Within ωB97M-V/SMD//B3LYP-D4 with no outer waters, [NbF<sub>5</sub>(OH)]- (solvent: water) (octahedral, spin multiplicity 1) is found to have an IAO-derived charge on the niobium atom of 2.10 e, a mean IAO partial charge on the F ligands of -0.56 e, a hydroxide ligand IAO charge of -0.29 e and an intrinsic atomic orbital (IAO) charge of the most positive hydrogen of 0.438 e.
Within ωB97M-V/SMD//B3LYP-D4 with no outer waters, aqueous [NbOF3(H2O)2] (distorted octahedral, singlet) is found to have an IAO-derived charge on the niobium atom of 1.97 e, a mean IAO partial charge on the F ligands of -0.54 e, a mean net charge per inner-sphere water molecule in the intrinsic atomic orbital basis of 0.16 e, an IAO partial charge on the oxo oxygen of -0.66 e and an intrinsic atomic orbital (IAO) charge of the most positive hydrogen of 0.449 e.
Within ωB97M-V/SMD//B3LYP-D4 with no outer waters, [NbO(C<sub>2</sub>H<sub>3</sub>O<sub>2</sub>)(OH)<sub>3</sub>(H<sub>2</sub>O)]- (solvent: water) (distorted octahedral, singlet, ligand bound by 1 carboxyl O; ligand, in any protonation state: acetate) is found to have an IAO-derived charge on the niobium atom of 1.79 e, an intrinsic atomic orbital charge on the acetate ligand of -0.62 e, an IAO partial charge on the oxo oxygen of -0.74 e, a mean IAO partial charge on the OH ligands of -0.48 e, a total IAO partial charge of the H₂O ligand of 0.01 e and an intrinsic atomic orbital (IAO) charge of the most positive hydrogen of 0.413 e.
aqueous [NbO(C2O4)(OH)(H2O)2] (distorted octahedral, singlet, ligand bound by 2 carboxyl O; ligand, in any protonation state: oxalate) was studied in ωB97M-V/SMD//B3LYP-D4 with no outer waters, where its IAO-derived charge on the niobium atom equals 1.85 e, its intrinsic atomic orbital charge on the oxalate ligand equals -1.27 e, its mean net charge per inner-sphere water molecule in the intrinsic atomic orbital basis equals 0.20 e, its hydroxide ligand IAO charge equals -0.36 e, its IAO partial charge on the oxo oxygen equals -0.62 e and its intrinsic atomic orbital (IAO) charge of the most positive hydrogen equals 0.460 e.
[NbO(C<sub>2</sub>H<sub>6</sub>O<sub>7</sub>P<sub>2</sub>)(OH)(H<sub>2</sub>O)<sub>2</sub>](aq) (distorted octahedral, singlet, ligand bound by 2 phosphoryl O, protonated at alcohol O and phosphoryl O ×2; ligand, in any protonation state: 1-hydroxyethane-1,1-diphosphonate) was studied in ωB97M-V/SMD//B3LYP-D4 with no outer waters, where its IAO-derived charge on the niobium atom equals 1.83 e, its intrinsic atomic orbital charge on the 1-hydroxyethane-1,1-diphosphonate ligand equals -1.14 e, its mean net charge per inner-sphere water molecule in the intrinsic atomic orbital basis equals 0.15 e, its hydroxide ligand IAO charge equals -0.35 e, its IAO partial charge on the oxo oxygen equals -0.63 e and its intrinsic atomic orbital (IAO) charge of the most positive hydrogen equals 0.455 e.